Ge₄PbSi₃ (No. 38), shear strain of +4.5% between the [001] and [010] directions
functional: PET-OMat-S+D3(BJ) (machine-learned potential)
elastic strain energy: 6.940 meV atom⁻¹
shearing stress (τ): 2.080 GPa

GeSi3O8 (C2), -0.5% uniaxial strain along [010]
functional: PET-MAD-S 1.6 (machine-learned potential)
elastic strain energy: 0.051 meV atom⁻¹
σ_uniaxial (tensile > 0): -0.235 GPa

BaOSZn (No. 63), [100] axis strained by -3%, remaining dimensions unchanged
functional: r2SCAN meta-GGA
elastic strain energy: 7.969 meV atom⁻¹
σ_uniaxial (tensile > 0): -4.492 GPa

alpha-Ga2O3 (R-3c), -3% biaxial strain in the (0001) plane
functional: GGA-PBEsol
remark: doubtful
elastic strain energy: 27.96 meV atom⁻¹